Computed values

When aqueous Ge-O scission with HF as the etching species (GeCl(OH)₂-OGeH₃ cluster for GeO₂) (3 added explicit waters, c(etchant) = 1 mol/L, along the associative path) is calculated with ωB97M-V/SMD//B3LYP-D4 (remark: this method missed its lab check), the gas-phase electronic term ΔE‡_gas of the Gibbs energy of activation at 25 °C is -33.1 kJ mol⁻¹, the continuum solvation contribution to the Gibbs energy of activation at 25 °C is 7.3 kJ mol⁻¹, the zero-point correction to the Gibbs free energy barrier at 25 °C is 4.3 kJ mol⁻¹, the thermal correction to ΔH‡ at 25 °C (ZPE not included) is -1.9 kJ mol⁻¹ and the −TΔS‡ at 25 °C is 55.9 kJ mol⁻¹.
We ran ωB97M-V/SMD//B3LYP-D4 on the aqueous cleavage of the Si-O bond of Si(OSi(OH)3)(OH)2-OSi(OH)3 (a cluster model of SiO2) by HF (3 added explicit waters, c(etchant) = 1 mol/L, along the associative path) (remark: this method missed its lab check) and found that its gas-phase electronic term ΔE‡_gas of the Gibbs energy of activation at 25 °C is -23.9 kJ mol⁻¹, its continuum solvation contribution to the Gibbs energy of activation at 25 °C is -4.1 kJ mol⁻¹, its zero-point correction to the Gibbs free energy barrier at 25 °C is 17.1 kJ mol⁻¹, its thermal correction to ΔH‡ at 25 °C (ZPE not included) is -5.6 kJ mol⁻¹ and its −TΔS‡ at 25 °C is 65.8 kJ mol⁻¹.
We ran ωB97M-V/SMD//B3LYP-D4 on aqueous W-O scission with HBr as the etching species (WO₂(OH)-OWO₂OH cluster for WO₃) (via initial addition of the incoming ligand to the metal, 1 M etchant as a preformed complex, 3 added explicit waters) (remark: this method missed its lab check; the metal has fewer neighbors than in many solids, so may react far more easily than its film; the metal may hold too few waters; ωB97M-V's barriers on metals are below measured ones; forms with a further bridge, which can be much lower, were left out) and found that its gas-phase electronic term ΔE‡_gas of the Gibbs energy of activation at 25 °C is 132.8 kJ mol⁻¹, its continuum solvation contribution to the Gibbs energy of activation at 25 °C is -93.3 kJ mol⁻¹, its zero-point correction to the Gibbs free energy barrier at 25 °C is 2.8 kJ mol⁻¹, its thermal correction to ΔH‡ at 25 °C (ZPE not included) is -1.6 kJ mol⁻¹ and its −TΔS‡ at 25 °C is 2.7 kJ mol⁻¹.
When aqueous Si–N cleavage in a silicon nitride cluster model (ring Si(OH)₂NH(SiH₂NH), site Si(OH)₂-NH, etching species HF₂⁻) (3 added explicit waters, c(etchant) = 1 mol/L, along the associative path) is calculated with ωB97M-V/SMD//B3LYP-D4 (remark: this method missed its lab check; ωB97M-V's Si-N barriers are far below those from measured etch rates), the gas-phase electronic term ΔE‡_gas of the Gibbs energy of activation at 25 °C is -31.9 kJ mol⁻¹, the continuum solvation contribution to the Gibbs energy of activation at 25 °C is -3.1 kJ mol⁻¹, the zero-point correction to the Gibbs free energy barrier at 25 °C is 19.1 kJ mol⁻¹, the thermal correction to ΔH‡ at 25 °C (ZPE not included) is -2.6 kJ mol⁻¹ and the −TΔS‡ at 25 °C is 57.7 kJ mol⁻¹.